Computed values

WIr3, (100)-oriented film, about 9 Å thick ({0001} on the underlying hexagonal axes), with Ni for the outermost Ir / DFT (PBEsol) / mean distance to the nearest neighbour 2.517 Å / height between the outermost atoms 6.187 Å / distance from a replaced site to the nearest atom of the rest of the film 2.469 Å
LaOAt (P4/nmm), sheet, 2 layers / HSE06+D3 / mean distance to the nearest neighbour 2.780 Å / height between the outermost atoms 16.17 Å / mean spacing of the layers 9.777 Å
Ba8Pt3Pd2 (C2/m), (110) facet, 15.3 Å film / DFT (r2SCAN) / mean distance to the nearest neighbour 3.077 Å / distance between the film's outermost nuclei 13.55 Å / shortest distance between two atoms 2.989 Å
K2AgAuS2 (C2/m), (010) facet, 6.3 Å film / hybrid DFT (HSE06) / mean distance to the nearest neighbour 2.619 Å / distance between the film's outermost nuclei 3.765 Å / shortest distance between two atoms 2.331 Å
Pd2Ge3 (Pnma), (001) facet, 9.5 Å film / DFT (r2SCAN) / mean distance to the nearest neighbour 2.467 Å / distance between the film's outermost nuclei 8.475 Å / shortest distance between two atoms 2.423 Å
SrPd2Ge2 (I4/mmm), (100) facet, 6.6 Å film / DFT (r2SCAN) / mean distance to the nearest neighbour 2.623 Å / distance between the film's outermost nuclei 4.511 Å / shortest distance between two atoms 2.422 Å
YMnGe (P4/nmm), (101) surface, 10.3 Å film / DFT (PBEsol) / mean distance to the nearest neighbour 2.529 Å / distance between the film's outermost nuclei 9.795 Å / shortest distance between two atoms 2.332 Å
PtAuAgZn (P4mm), (110) facet, 6.1 Å film / DFT (r2SCAN) / mean distance to the nearest neighbour 2.646 Å / distance between the film's outermost nuclei 4.419 Å / shortest distance between two atoms 2.491 Å
Co6Ga5Ge (Cmmm), (010) facet, 18.1 Å film / DFT (PBEsol) / mean distance to the nearest neighbour 2.420 Å / distance between the film's outermost nuclei 16.68 Å / shortest distance between two atoms 2.321 Å
Hf2CBi (P63/mmc), (11-20) surface, 3.4 Å film / DFT (r2SCAN) / mean distance to the nearest neighbour 2.380 Å / distance between the film's outermost nuclei 3.450 Å / shortest distance between two atoms 2.164 Å
Nb6Cu7 (R-3m), (10-11) surface, 8.4 Å film / DFT (r2SCAN) / mean distance to the nearest neighbour 2.528 Å / distance between the film's outermost nuclei 7.614 Å / shortest distance between two atoms 2.436 Å
Ru3RhPt2 (P3m1), (11-20) facet, 5.4 Å film / DFT (r2SCAN) / mean distance to the nearest neighbour 2.539 Å / distance between the film's outermost nuclei 4.050 Å / shortest distance between two atoms 2.452 Å
AgZnGaTe3 (Cm), (010) facet, 10.8 Å film / hybrid DFT (HSE06) / mean distance to the nearest neighbour 2.623 Å / distance between the film's outermost nuclei 9.525 Å / shortest distance between two atoms 2.539 Å
VW (Cmmm), (100) facet, 10.7 Å film / DFT (PBEsol) / mean distance to the nearest neighbour 2.575 Å / distance between the film's outermost nuclei 8.976 Å / shortest distance between two atoms 2.541 Å
Fe2Co2Ni (I4mm), (100) surface, 6.1 Å film / DFT (PBEsol) / mean distance to the nearest neighbour 2.380 Å / distance between the film's outermost nuclei 4.902 Å / shortest distance between two atoms 2.302 Å
Hf3Al2 (P4_2/mnm), (100) facet, 11.2 Å film / DFT (r2SCAN) / mean distance to the nearest neighbour 2.761 Å / distance between the film's outermost nuclei 10.26 Å / shortest distance between two atoms 2.597 Å
Ca4PtAu, (001)-oriented film, about 11 Å thick (on the ordered crystal's own axes), with Cd for the outermost Ca / DFT (PBEsol) / mean distance to the nearest neighbour 2.847 Å / height between the outermost atoms 8.640 Å / distance from a replaced site to the nearest atom of the rest of the film 2.946 Å
lithium chloride, (110)-oriented film, about 12 Å thick, with Ag for the outermost Li / DFT (PBEsol) / mean distance to the nearest neighbour 2.296 Å / height between the outermost atoms 10.64 Å / distance from a replaced site to the nearest atom of the rest of the film 2.353 Å
CaYRhGa (Amm2), (010) facet, 6.0 Å film / DFT (r2SCAN) / mean distance to the nearest neighbour 2.703 Å / distance between the film's outermost nuclei 4.535 Å / shortest distance between two atoms 2.444 Å
Fe2Pd3Au (P4/mmm), (110) facet, 5.8 Å film / DFT (r2SCAN) / mean distance to the nearest neighbour 2.612 Å / distance between the film's outermost nuclei 4.186 Å / shortest distance between two atoms 2.513 Å
BaCuZn2 (R-3m), (11-20) facet, 4.3 Å film / DFT (r2SCAN) / mean distance to the nearest neighbour 2.670 Å / distance between the film's outermost nuclei 2.654 Å / shortest distance between two atoms 2.436 Å
V11Co (Immm), (001) facet, 12.3 Å film / DFT (r2SCAN) / mean distance to the nearest neighbour 2.463 Å / distance between the film's outermost nuclei 10.20 Å / shortest distance between two atoms 2.409 Å
FrRbCu2Te2 (Cm), (010) surface, 8.7 Å film / DFT (r2SCAN) / mean distance to the nearest neighbour 2.747 Å / distance between the film's outermost nuclei 7.201 Å / shortest distance between two atoms 2.378 Å
CaAg2Ge2 (I4/mmm), (100) facet, 4.3 Å film / DFT (r2SCAN) / mean distance to the nearest neighbour 2.632 Å / distance between the film's outermost nuclei 2.444 Å / shortest distance between two atoms 2.464 Å